Simulation summary

Within r²SCAN+rVV10, NO on fluorinated TiO2(101) (anatase) carrying 5.2 terminal F and 5.2 bridging F per square nanometre (0.86 intact molecules per nm²) (remark: the gap nearly closes, so it's sensitive to the cell and method) is found to have a shortest nonbonded distance from adsorbate N to surface F of 2.82 Å and a largest change in N-O bond length on adsorption of -0.028 Å.